{"formula": "[Sc(C5H7O2)(H2O)5]2+ (solvent: water)", "case": "capped trigonal prismatic, singlet, ligand bound by 2 carbonyl O; ligand, in any protonation state: acetylacetonate", "xc": "ωB97M-V/SMD//B3LYP-D4 with no outer waters", "q_IAO(Sc) [e]": 1.45, "intrinsic atomic orbital charge on the acetylacetonate ligand [e]": -0.37, "mean IAO partial charge on the H₂O ligands [e]": 0.18, "most positive IAO partial charge among the hydrogen atoms [e]": 0.441}
{"formula": "[ScCl2(H2O)5]⁺ cation in water", "case": "pentagonal bipyramid, spin multiplicity 1", "xc": "ωB97M-V/SMD//B3LYP-D4 with no outer waters", "q_IAO(Sc) [e]": 1.23, "⟨q_IAO⟩ of the Cl ligands [e]": -0.55, "mean IAO partial charge on the H₂O ligands [e]": 0.17, "most positive IAO partial charge among the hydrogen atoms [e]": 0.443}